Calculated properties

InAl5P2As4 [Cm] / r²SCAN / mean distance from the As site to its 4 nearest neighbours: 2.477 Å
CsCrAs2S7 [C2] / HSE (remark: not the ground state) / mean distance from the As site to its 4 nearest neighbours: 2.173 Å